First-principles data

At the ωB97M-V//r²SCAN+rVV10 level, Co(CO)₃(NO) adsorbate on non-crystalline SiO₂ with an areal density of 4.1 OH groups per nm² (associative (non-dissociative) adsorption at 0.69 nm⁻²) (remark: the same calculation in r2SCAN+rVV10 missed its lab check; one small patch, and a learned potential made the glass; the surface is metastable, as it has a lower form) shows an adsorption energy (negative if bound) of -0.71 eV.

According to rev-vdW-DF2//r²SCAN+rVV10, GaEt3 adsorbed on amorphous Si3N4 with 4.3 NH2 and 4.3 NH per nm² (associative (non-dissociative) adsorption at 0.86 nm⁻²) (remark: not checked against measurements; one small patch, and a learned potential made the glass; the surface is metastable, as it has a lower form) has an adsorption energy (negative if bound) of -1.17 eV.

At the rev-vdW-DF2//r²SCAN+rVV10 level, hydroxylated bixbyite In₂O₃(111) (3.4 bridging OH per nm²) with adsorbed SiCl₄ (associative (non-dissociative) adsorption at 0.56 nm⁻²) (remark: not checked against measurements; partly dissociated, with a bond stretched by over 18%; at best metastable, as a reacted form is lower in r2SCAN+rVV10; a bond of the surface opens) shows an adsorption energy (negative if bound) of -1.19 eV.

According to ωB97M-V//r²SCAN+rVV10, HfCl₄ adsorbed on fluorinated bixbyite Y₂O₃(111) with 9.3 F per nm² (associative (non-dissociative) adsorption at 0.52 nm⁻²) (remark: not checked against measurements; one of several forms of this termination) has an adsorption energy (negative if bound) of -2.86 eV.

At the r²SCAN+rVV10 level, SiI₄ adsorbed on the hydroxylated anatase TiO₂ (001) surface (4.7 terminal OH nm⁻²) (associative (non-dissociative) adsorption at 0.78 nm⁻²) (remark: not checked against measurements; the real surface's reconstruction is left out) shows an adsorption energy (negative if bound) of -0.68 eV.

According to rev-vdW-DF2//r²SCAN+rVV10, Hf(NMe2)4 adsorbed on hydroxylated wurtzite ZnO(10-10), with 3.0 terminal OH, 3.0 bridging OH and 3.0 H2O per nm² (coverage 0.75 per nm², intact) (remark: not checked against measurements; at best metastable, as a reacted form is lower in r2SCAN+rVV10) has an adsorption energy (negative if bound) of -1.19 eV.

At the RPBE-D3//r²SCAN+rVV10 level, CH₄ on Cl-terminated Si(111), all top-layer Si dangling bonds capped by Cl (associative (non-dissociative) adsorption at 0.87 nm⁻²) (remark: not checked against measurements) shows an adsorption energy (negative if bound) of -0.11 eV.

According to RPBE//rev-vdW-DF2, adsorbed CH₂CHCHCH₂ on Ru(10-15) (remark: the same calculation in rev-vdW-DF2 missed its lab check) has an adsorption energy E_ads (negative = bound) of -2.03 eV and an energy of formation from CH₄(g) and H₂(g) of 3.04 eV.